First-principles data

Compound  System  Functional  Remark  Position of the +1/0 charge transition level relative to the valence-band maximum of 4H-SiC [eV]
H interstitial near SiO2 on polar-face 4H-SiC  4.1 Å into the amorphous SiO2 from interface 2, the C face, (000-1), of 4H-SiC against SiO2, bonded to 1 O at charge +1, bonded to 1 Si at charge -1  TASK  one site in one model; one charge is only metastable; the same calculation in HSE06 missed its lab check  3.22